First-principles data

tetragonal In₅AgMg₄ (P4/mmm, No. 123), (110) face, 9.1 Å thick film / r2SCAN+SOC (remark: doubtful) / density of states within about 0.2 eV of the Fermi level: 0.477 states/eV per atom
rhombohedral Ni₃Pd₃Co (R3m, No. 160), (11-20) face, 6.5 Å thick film / PBEsol / density of states within about 0.2 eV of the Fermi level: 1.488 states/eV per atom / spin polarisation near the Fermi level: -66.17 % / largest spin moment on one atom: 1.973 μB
monoclinic Sc₃Se₂S₂ (C2/m, No. 12) / WC / density of states within about 0.2 eV of the Fermi level: 0.296 states/eV per atom
orthorhombic FeNbP (Pnma, No. 62), (010) face, 7.1 Å thick film / LDA / density of states within about 0.2 eV of the Fermi level: 1.002 states/eV per atom / spin polarisation near the Fermi level: -15.04 % / largest spin moment on one atom: 1.155 μB
PtPdZn4 (C2/m), (100) surface, 4.1 Å film / HISS / density of states within about 0.2 eV of the Fermi level: 0.314 states/eV per atom
YRh2Bi2 (Pmmn) / TM / density of states within about 0.2 eV of the Fermi level: 0.610 states/eV per atom
tetragonal IrTi₂Ge₂ (P4/mnc, No. 128), (100) face, 12.8 Å thick film / r²SCAN / density of states within about 0.2 eV of the Fermi level: 0.568 states/eV per atom
tetragonal Al₂Ru₃W (P4/mmm, No. 123), (101) face, 11.4 Å thick film / TASK / density of states within about 0.2 eV of the Fermi level: 0.538 states/eV per atom
rhombohedral GaTi₆C (R-3, No. 148), (11-20) face, 7.7 Å thick film / PBEsol / density of states within about 0.2 eV of the Fermi level: 1.312 states/eV per atom
Mn2Fe4Ni (R-3m), (11-20) surface, 3.6 Å film / PBEsol (remark: doubtful) / density of states within about 0.2 eV of the Fermi level: 1.227 states/eV per atom / spin polarisation near the Fermi level: -24.40 % / largest spin moment on one atom: 3.527 μB
hexagonal Pt₂SrGe (P6₃/mmc, No. 194), (10-10) face, 3.8 Å thick film / r²SCAN (remark: doubtful) / density of states within about 0.2 eV of the Fermi level: 0.881 states/eV per atom
orthorhombic Cu₂GeS₃ (Imm2, No. 44), (010) face, 16.5 Å thick film / PBEsol / density of states within about 0.2 eV of the Fermi level: 0.080 states/eV per atom
monoclinic GaIr₂Ti₈ (C2/m, No. 12), (100) face, 11.3 Å thick film / HSE06 / density of states within about 0.2 eV of the Fermi level: 0.610 states/eV per atom
rhombohedral CuAg₈ (R-3, No. 148), (0001) face, 6.9 Å thick film / HSE06 (remark: doubtful) / density of states within about 0.2 eV of the Fermi level: 0.236 states/eV per atom
Cu₈AuNi₂, slab model of the (001) surface, film thickness ~11 Å, plane indexed on the ordered lattice, Li replacing the outermost Cu atoms / PBEsol / density of states within about 0.2 eV of the Fermi level: 0.480 states/eV per atom
tetragonal NiCo₂Mo (I-4m2, No. 119), (100) face, 5.3 Å thick film / r²SCAN / density of states within about 0.2 eV of the Fermi level: 0.823 states/eV per atom / spin polarisation near the Fermi level: -10.14 % / largest spin moment on one atom: 1.974 μB
InAg₂Y, slab model of the (110) surface, film thickness ~10 Å / rev-vdW-DF2 / density of states within about 0.2 eV of the Fermi level: 0.593 states/eV per atom
tetragonal AlYSi (I4₁md, No. 109), (110) face, 4.3 Å thick film / LDA / density of states within about 0.2 eV of the Fermi level: 0.384 states/eV per atom
monoclinic Sn₂Zn₂Sr (P2₁/m, No. 11), (100) face, 14.0 Å thick film / r²SCAN (remark: doubtful) / density of states within about 0.2 eV of the Fermi level: 0.264 states/eV per atom
tetragonal Mn₂YB₂ (I4/mmm, No. 139), (100) face, 3.4 Å thick film / HSE06 / density of states within about 0.2 eV of the Fermi level: 0.400 states/eV per atom / spin polarisation near the Fermi level: 27.53 % / largest spin moment on one atom: 3.731 μB
tetragonal Al₄Ir₅Mo (P4/mmm, No. 123), (101) face, 5.7 Å thick film / r²SCAN / density of states within about 0.2 eV of the Fermi level: 0.487 states/eV per atom
trigonal RhRu (P-3m1, No. 164), (0001) face, 17.1 Å thick film / HISS / density of states within about 0.2 eV of the Fermi level: 0.795 states/eV per atom
orthorhombic Rh₆Mg₅Si (Cmmm, No. 65), (010) face, 6.4 Å thick film / r²SCAN (remark: doubtful) / density of states within about 0.2 eV of the Fermi level: 0.665 states/eV per atom
tetragonal CuPdHfSi₂ (I-4m2, No. 119), (100) face, 5.6 Å thick film / PBEsol / density of states within about 0.2 eV of the Fermi level: 0.786 states/eV per atom